SnZrSr2O6 [P4/mmm] was studied in DFT-PBEsol, where its energy of formation equals -2.83 eV/atom.
Within DFT (LDA), NiPtCoFe3 [P4mm] is found to have an energy of formation of 0.06 eV/atom.